DFT results

V2CrO7 (C2) by r2SCAN+U => magnetization 0.18 T, energy advantage of parallel spin alignment over the best alternative arrangement 6.1 meV per magnetic atom
Lu2C (R-3m) by GGA-PBE => magnetization 0.03 T, Fermi-level spin polarization magnitude 31 %